First-principles data

Within r2SCAN meta-GGA, an H atom (of a hydroxyl; nearest O at 0.984 and 2.06 Å; its O has Ga at 1.96 Å (which has 4 O), Zn at 2.04 Å (5 O), In at 2.52 Å (6 O)) at interstitial H (charge +1; as a hydroxyl; nearest metals Ga at 2.4 Å, Zn at 2.5 Å, In at 2.9 Å, Zn at 2.9 Å and Zn at 3.0 Å) in reduced-density amorphous InGaZnO$_{4}$ (ρ = 5.24 g cm⁻³) (remark: such values missed their lab check, which had only other elements; a learned potential made the glass; includes a lasting rearrangement of the glass) is found to have a ²H C_Q of 0.239 MHz and a quadrupolar asymmetry parameter η$_{Q}$ of 0.04.
A Zn atom (bonded to 4 O and 1 H; to 4 O without the defect; 1.98 Å from the defect) at interstitial H (charge -1; as H on metal; nearest metals Zn at 1.6 Å, Zn at 2.0 Å, Zn at 2.5 Å, Zn at 2.7 Å and Zn at 3.1 Å) in amorphous In-Ga-Zn oxide (In:Ga:Zn = 1:1:4) was studied in r2SCAN meta-GGA (remark: not checked against measurements; a learned potential made the glass; usually not the lowest form at this charge; without the cell's charged background, about 0.2 eV higher per unit of positive charge; with the core hole its sign may differ), where its initial-state Zn 1s core-level binding energy shift relative to the Zn average in the defect-free film equals 0.04 eV and its initial-state Zn 1s core-level binding energy shift relative to the same atom in the defect-free structure equals -0.18 eV.
Within rev-vdW-DF2, the reaction cod* + O* → cyclo[CCH2CH2CHCHCH2CH2CH]* + OH* on Ru(0001) (cod: 1,5-cyclooctadiene) is found to have a stretched C-H bond length in the TS geometry (bond breaking) of 1.47 Å, a transition-state H–O distance for the bond being formed of 1.27 Å, a rigid-slab imaginary frequency at the first-order saddle point, given as a positive number of 1477 cm-1, a Bader charge on the adsorbate in the transition state (net) of -1.27 e and a ΔE$_{ZPE}$‡ for the forward reaction of -0.13 eV.
Ge in place of one Ni atom 1.7 Å below the Ni/Si-terminated NiSi(111) surface (axes b < a < c) was studied in r2SCAN+rVV10 on rescaled rev-vdW-DF2 geometries (remark: the same calculation in rev-vdW-DF2 missed its lab check on pure metals; metastable, as the impurity lies over 1 eV lower away from the site), where its formation energy of substitutional Ge on the Ni site, referenced to solid Ge and ferromagnetic solid Ni equals 2.47 eV and its segregation energy relative to the equivalent site 4.0 Å below the surface (negative if this site is favored) equals -0.65 eV.